Simulation summary

According to r2SCAN meta-GGA, Zr2Si (I4/mcm) has a minimum over directions of the r2SCAN phonon-limited resistivity ρ at room temperature of 12.03 micro-ohm cm, a resistivity ratio of the least conductive to the most conductive direction at the r2SCAN level of 2.62, an electrical resistivity due to phonon scattering at 77 K, calculated with Ziman's formula and the r2SCAN functional of 2.44 micro-ohm cm, a temperature coefficient of the phonon-limited resistivity at room temperature in r2SCAN of 0.38 % per K, a Drude relaxation time at room temperature (r2SCAN) of 19.1 fs and an unscreened plasma frequency ωp from the r²SCAN functional of 3.54 eV.